Simulation summary

Within HSE06 + spin-orbit coupling, In0.375Ga0.625As/Al0.625Ga0.375As0.75Sb0.25 on In0.125Al0.875As(001) is found to have an electron barrier from the first layer into the second of 0.725 eV, a hole barrier from the first layer into the second of 0.0335 eV, a computed first layer's gap of 0.788 eV and a computed second layer's gap of 1.55 eV.
BaCdAsF [P4/nmm] was studied in r2SCAN+rVV10, where its shear modulus equals 29 GPa and its Young's modulus equals 74 GPa.